Calculated properties

Calculations on the (0001) surface of palmierite-type Ba3Nb2O8 (space group R-3m) (ending in Ba over 3 O, from the bulk band edges) with r2SCAN yield a conduction band minimum below the vacuum level of -0.53 eV.
Calculations on orthorhombic Ca1 Cu1 Si3 Sr1 (001) (space group Fmmm) (terminated by 2 Ca, with CuSi beneath and, on the other side, CuSi-terminated, with 2 Si beneath) with r2SCAN yield a γ_avg of 1.43 J/m² and an azimuthally averaged mean surface stress (tensile > 0) of 0.2 N/m.